Computed values

amorphous Al44La36Si20 oxide / r2SCAN meta-GGA (remark: a learned potential made the glass) / formation energy: -3.331 eV/atom
La₁₃.₆Hf₁₃.₂Zr₁₀.₉O₄₉.₉N₁₂.₅ glass / r2SCAN meta-GGA (remark: a learned potential made the glass) / static dielectric constant: 23.6
Zr₂₁.₂Ti₇.₂Ta₄.₂O₆₇.₄ glass / r²SCAN+rVV10 (remark: a learned potential made the glass) / gravimetric density: 5.596 g/cm^3 / E: 132 GPa / average cation coordination: 6.29 / mean bond length ⟨d⟩: 2.077 Å / formation energy: -3.50 eV/atom
amorphous Fe61B29Cu10 / r2SCAN meta-GGA (remark: a learned potential made the glass) / gravimetric density: 7.295 g/cm^3 / CN_avg: 11.9 / mean bond length ⟨d⟩: 2.410 Å / formation energy: 0.0289 eV/atom
AsTeSe glass (atomic ratio As:Te:Se = 23:20:57) / r2SCAN meta-GGA (remark: a learned potential made the glass) / static dielectric constant: 14.7
amorphous Ge20Se48Te32 / r²SCAN+rVV10 (remark: a learned potential made the glass) / gravimetric density: 4.721 g/cm^3 / E: 15.7 GPa / CN_avg: 2.45 / mean bond length ⟨d⟩: 2.499 Å / formation energy: -0.0721 eV/atom
Zr₂₃.₆La₁₄.₄O₄₈.₃N₁₃.₆ glass / r2SCAN meta-GGA (remark: a learned potential made the glass) / static dielectric constant: 27.5
amorphous Ge17Se55S28 / r²SCAN with HSE06's shift (remark: a learned potential made the glass) / refractive index at 1550 nm: 2.333
Ge₃Se₇ glass / r²SCAN+rVV10 (remark: a learned potential made the glass) / gravimetric density: 4.052 g/cm^3 / E: 14.1 GPa / CN_avg: 2.61 / mean bond length ⟨d⟩: 2.377 Å / formation energy: -0.183 eV/atom
Si₁₇.₂Al₁₄Y₇.₈O₄₈.₈N₁₂.₂ glass / r2SCAN meta-GGA (remark: a learned potential made the glass) / static dielectric constant: 9.85
SiB:H glass (35 at.% Si, 57 at.% B and 8 at.% H, density 2.278 g/cm³) / r²SCAN with HSE06's shift (remark: a learned potential made the glass; this method failed a lab check: refractive index) / refractive index at 633 nm: 3.359
Si₂₀.₅Y₁₀.₈Al₄.₇O₆₄.₁ glass / r2SCAN meta-GGA (remark: a learned potential made the glass) / static dielectric constant: 8.43